Computed values

Formula, System, Method, Remark, "Core-level Ir 4f7/2 binding energy (from the Fermi level, calibrated to one measured line) [eV]", Core-level Ir 4f7/2 binding-energy shift (relative to the substrate's own line) [eV]
"Ir(111), with a quarter layer of O in fcc hollows (2×2)", "surface Ir atom (bonded to 9 Ir, and to As of the adsorbate; 1.2 Å below the adsorbate-free surface's top heavy atom) beside intact adsorbed AsH3, coverage 0.98 per nm²", RPBE ΔSCF on r2SCAN+rVV10 geometries, "its lab check passed, but had no case like this", 60.51, -0.30